Calculated properties

otherwise H-covered 3C-SiC(001)-2×1, reaction NH3(g) → NH2* + H* (dissociative adsorption) at the two atoms of one dimer (bare Si and bare Si), 1.52 nm² cell by r2SCAN+rVV10 → N-Si bond length of the newly formed bond in the product 1.71 Å, H-Si bond length of the newly formed bond in the product 1.49 Å